Simulation summary

Q: What does HSE06 on r2SCAN geometries give for an O atom (bonded to 3 In; 3.11 Å from the defect) (the lower in coupling of 2 such) at an O vacancy with one H 2.6 Å away (charge -1; as H on metal; the missing O was bonded to 1 In, 1 Ga and 1 Zn; the metals nearest to the vacant site are In at 1.5 Å, Ga at 1.6 Å, Ga at 2.6 Å, Ga at 3.5 Å and Ga at 3.6 Å) in InGaZnO₄ in the amorphous state (remark: such values missed their lab check; a learned potential made the glass; the structure isn't a minimum in HSE06; metals trap two of the electrons, and in HSE06 such forms are almost never as stable as charge +1)?
A: The quadrupole coupling C_Q of ¹⁷O is 5.18 MHz.

Task: estimate the HSE06 on r2SCAN geometries result for Sb substituting for In at an IDB*-type inversion domain boundary on (101̄0) in InN in P6₃mc (net charge 0 e) (remark: not checked against measurements; the cell has little or no gap).
Answer: segregation energy (on the site nearest the fault plane, negative if bound) 0.079 eV and segregation energy (on the lowest site near the fault, negative if bound) -0.130 eV

Task: estimate the ωB97X-D3(BJ) result for the gas-phase oxidative addition Rh(Me-amd)(CO) + GeH4 → RhH(Me-amd)(GeH3)(CO) (Me-amd: N,N'-dimethylacetamidinate).
Answer: Hirshfeld charge on the Rh in the product 0.24 e

Task: estimate the rev-vdW-DF2 result for HI(ads) on Ir(111) precovered with cyclopentadienyl (Cp) groups at 1.9 per nm² (A = 1.61 nm²) (remark: this method missed its lab check on clean surfaces; the layer rearranges into a lower form than its reference).
Answer: adsorption energy (negative if bound) -0.48 eV

Task: estimate the r2SCAN result for an O atom (bonded to 3 Ga at 1.85 to 1.90 Å) in amorphous In-Ga oxide (In:Ga = 1:5) (defect-free, quenched sample 5) (remark: such values missed their lab check; a learned potential made the glass).
Answer: quadrupole coupling C_Q of ¹⁷O 4.10 MHz and field-gradient asymmetry η 0.51

Q: What does HSE06+D3(BJ)//r2SCAN+rVV10 give for a 6-atom Ag cluster on hydroxylated monoclinic HfO2(-111), with 2.3 terminal OH and 2.3 bridging OH per nm² (unreacted with the surface) (remark: the same calculation in r2SCAN+rVV10 missed its lab check)?
A: The energy of the heaped or upright form less the flat-lying form is -0.24 eV.

Q: What does ωB97M-V/SMD//B3LYP-D4 with no outer waters give for aqueous [Sn(NH2OH)(OH)(H2O)2]⁺ (distorted seesaw, singlet, ligand bound by 1 O on N, protonated at amine N; ligand, in any protonation state: hydroxylamine)?
A: The intrinsic atomic orbital charge on Sn is 1.13 e, the intrinsic atomic orbital charge on the NH2OH ligand is 0.20 e, the mean intrinsic atomic orbital charge per water ligand is 0.12 e, the intrinsic atomic orbital charge on the hydroxide ligand is -0.56 e and the intrinsic atomic orbital charge on the most positive H is 0.428 e.

Task: estimate the HISS result for an yttrium-site vacancy (V_Y) in cubic Y₂O₃ in Ia3̄ (on Y bonded to 6 O at 2.28 Å on average, magnetization 1 μB per cell at charge -2 and 0 μB per cell at charge -3) (remark: one charge is never the lowest (negative U); such values missed their lab check).
Answer: emission width at 0 K (electron capture at charge -2) 0.58 eV

Task: estimate the rev-vdW-DF2 result for the reaction Si2H6* + F* → SiH3SiH2* + HF* on Ru/Si-terminated CsCl-type RuSi(110) precovered with 12.3 F per nm² (A = 0.97 nm²) (remark: this method missed its lab check on clean surfaces' barriers; the layer has a lower arrangement that the search missed; the surface itself rearranges; the layer rearranges into a lower form than its reference; may include a further rebuilding of the surface; only an estimate, as no saddle converged; it binds differently on the clean surface).
Answer: energy of the transition state less that on the clean surface, both relative to the gas 2.64 eV

Q: What does LAK on r2SCAN geometries give for an O atom (bonded to 1 In and 2 Zn; 2.96 Å from the defect) at interstitial H (charge +1; as a hydroxyl; nearest metals Zn at 2.5 Å, Zn at 2.6 Å, Zn at 2.6 Å, In at 2.6 Å and In at 2.8 Å) in non-crystalline In-Zn oxide of metal composition In:Zn = 1:1 (remark: such values missed their lab check; a learned potential made the glass)?
A: The quadrupole coupling C_Q of ¹⁷O is 3.94 MHz.

Task: estimate the RPBE//rev-vdW-DF2 result for Si₂H₆* + I* → SiH₃SiH₂* + HI* on Si-terminated NbSi₂(101̄2) with an I precoverage of 5.2 per nm² (A = 1.53 nm²) (remark: not checked against measurements; the surface itself rearranges; an adsorbed state may be short-lived; the layer rearranges into a higher form than its reference, and a lower one may exist).
Answer: reaction energy (each species adsorbed separately) 0.46 eV

Task: estimate the r2SCAN result for an O atom (bonded to 2 In and 2 Ga; 3.45 Å from the defect) at interstitial H (charge +1; as a hydroxyl; nearest metals Ga at 2.5 Å, In at 2.6 Å, Ga at 2.7 Å, In at 2.9 Å and Ga at 2.9 Å) in amorphous 2:3:1 indium-gallium-zinc oxide (remark: not checked against measurements; a learned potential made the glass; without the cell's charged background, about 0.2 eV higher per unit of positive charge; with the core hole its sign may differ).
Answer: initial-state O 1s binding-energy shift (relative to its element's mean in the defect-free film) 0.64 eV and initial-state O 1s binding-energy shift (relative to the same atom without the defect) -0.18 eV

Q: What does r2SCAN give for a calcium-on-tantalum substitution (Ca_Ta) in TaC in Fm3̄m (chemical potentials bounded by the elemental phases or spontaneous vacancy formation, competing compounds not considered) (remark: not checked against measurements)?
A: The solution energy (Ta-rich, Ca from bulk Ca) is 0.75 eV and the solution energy (C-rich, Ca from bulk Ca) is 0.12 eV.

Q: What does LDA on r2SCAN+rVV10 geometries give for a shorted capacitor of polar (Pca21) Hf0.5Zr0.5O2 (001) between Mo(110) electrodes (8 cation planes thick, ordered alloy, bcc Mo strained to fit the film, abrupt single-domain model, polarization counted from cubic fluorite, with Sr in place of all the outermost cations and 1 O removed for each outermost cation at its top interface, at the bottom electrode) (remark: the same calculation in r2SCAN+rVV10 missed its lab check; includes any change in the interface's bonding)?
A: The change in the electron barrier on polarization switching (pointing away from the electrode minus toward it) is 0.38 eV.

Task: estimate the transition-state theory on RPBE//r2SCAN+rVV10 result for the reaction Si3H8(g) → Si2H5* + SiH3* (dissociative adsorption; Si2H5 goes to the Si adatom and SiH3 to the Si rest atom) at an adatom and the nearest rest atom (bare Si and bare Si) on clean Si(111)-2×2 with adatoms (1.54 nm² cell) (remark: r2SCAN+rVV10 missed its lab check on barriers).
Answer: log10 of the rate of crossing the barrier in s⁻¹ (from the gas at 1 Torr, per free site, 400 °C) -4.3, log10 of the rate of crossing the barrier in s⁻¹ (from the gas at 1 Torr, per free site, 600 °C) -3.1, log10 of the rate of crossing the barrier in s⁻¹ (from the gas at 1 Torr, per free site, 800 °C) -2.3 and log10 of the rate of crossing the barrier in s⁻¹ (from the gas at 1 Torr, per free site, 1000 °C) -1.7

Task: estimate the optB88-vdW on rev-vdW-DF2 geometries result for an ordered monolayer of the amine C6H7N (R-NH2 → RNH2*, R = phenyl) on bare Ru(0001) (4.54 molecules per nm², 2 per cell) (remark: this kind of calculation missed its lab check; such changes were mostly too negative; noisy by about 0.05 eV; not every molecule is bonded to the surface).
Answer: change in work function on coating -1.80 eV

Task: estimate the r2SCAN+rVV10 result for polar orthorhombic (Pca21) HfO₂ with Y on 3.12% of the cation sites and P on 3.12% of the cation sites (all stresses relaxed to zero, one SQS model Hf₃₀YPO₆₄, homogeneous (not domain-wall) switching with polar and spacer layers swapped) (remark: not checked against measurements).
Answer: energy of the reversed state relative to the start, with the dopants left in place 4.8 meV per formula unit and spontaneous polarization (half the charge switched along c) 44.0 μC/cm²

Task: estimate the HSE06 on r2SCAN geometries result for an O atom (bonded to 2 In and 1 Ga at 1.86 to 2.20 Å) in non-crystalline In-Ga oxide of metal composition In:Ga = 1:1 (non-defective cell, melt-quench realization 7) (remark: such values missed their lab check; a learned potential made the glass).
Answer: quadrupole coupling C_Q of ¹⁷O 5.67 MHz

Task: estimate the r2SCAN result for an O atom (bonded to 3 In and 1 Ga; 2.99 Å from the defect) at an O vacancy holding two H (charge 0; as two H on metals; the missing O was bonded to 2 In and 2 Ga; nearest metals Ga at 1.8 Å, In at 2.3 Å, Ga at 2.5 Å, In at 2.6 Å and Ga at 3.5 Å) in amorphous In-Ga oxide (In:Ga = 3:1) (remark: such values missed their lab check; a learned potential made the glass).
Answer: quadrupole coupling C_Q of ¹⁷O -3.14 MHz and field-gradient asymmetry η 0.82

Q: What does rev-vdW-DF2 give for CH₃CNCH₃ on the Al/Cu-terminated η2-CuAl(001) surface, with a the longest and b the shortest cell axis?
A: The net Bader charge on the adsorbate is -0.92 e, the work function change on adsorption (one adsorbate per 1.23 nm²) is -0.60 eV and the highest harmonic wavenumber of the adsorbate is 3017 cm-1.

Task: estimate the HSE06 result for a C dangling bond (backed by three Si) with added H near the interface of nitrided SiO2 on 4H-SiC(11-20) (0.8 Å into the 4H-SiC from interface 1) (remark: one site in one model; a lower structure may be missing; this method missed its lab check).
Answer: binding energy (positive if bound) relative to interstitial H 6.8 Å into the 4H-SiC (Fermi level at the VBM of 4H-SiC) 2.85 eV, binding energy (positive if bound) relative to interstitial H 6.8 Å into the 4H-SiC (Fermi level at mid-gap of 4H-SiC) 4.42 eV and binding energy (positive if bound) relative to interstitial H 6.8 Å into the 4H-SiC (Fermi level at the CBM of 4H-SiC) 1.80 eV

Q: What does HSE06 on r2SCAN geometries give for an O atom (bonded to 3 Ga; 2.85 Å from the defect) at an O vacancy (charge 0; the missing O was bonded to 3 Ga; nearest metals Ga at 1.5 Å, Ga at 1.7 Å, Ga at 2.9 Å, Ga at 3.0 Å and Zn at 3.5 Å) in amorphous Ga-Zn oxide (Ga:Zn = 5:1) (remark: such values missed their lab check; a learned potential made the glass)?
A: The quadrupole coupling C_Q of ¹⁷O is 5.11 MHz.

Task: estimate the r2SCAN+rVV10 result for a vacuum-separated Hf₀.₅Zr₀.₅O₂ (100) slab containing 4 cation planes and constructed from the non-centrosymmetric orthorhombic structure (space group Pca2_1) ([001] polar axis, Hf and Zr on alternating atomic planes, H₂O adsorbed on both surfaces at 2 per 26 Å² each) (remark: this method missed its lab check).
Answer: surface energy (mean of both faces, relative to the crystal and free H2O at 0 K) -0.07 J/m²

Task: estimate the LC-ωPBE-D3(BJ)/SMD//B3LYP-D4 result for the GeH₃-H + H₂O₂ + F⁻ reaction in water oxidizing the Ge-H bond (concerted oxidation pathway, 3 extra explicit waters, 1 mol L⁻¹ pre-associated etchant) (remark: this method missed its lab check; the change with temperature is unreliable; ωB97M-V's barriers for Ge and SiGe are far above those from measured etch rates).
Answer: log10 of the Eyring rate per bond in s⁻¹ (80 °C, 1 mol/L of preassociated etchant) -15.7